First-principles data

With hybrid DFT (HSE06), we obtain for In2Al4P3Sb3 (P3m1) (-1% biaxial strain in the (11-20) plane) a calculated band gap of 0.3 eV.
With hybrid DFT (HSE06), we obtain for In4Al2AsPSb4 (C2) (at 1 GPa) a calculated band gap of 0.8 eV.
With HSE12s, we obtain for Sr2MnTeO6 (Fm-3m) (remark: not the ground state) a calculated band gap of 3.1 eV.
Calculations on ScInGa2N4 (C2/m) (on the lattice of ScInAl2N4) with DFT (r2SCAN) yield a calculated band gap of 2.2 eV.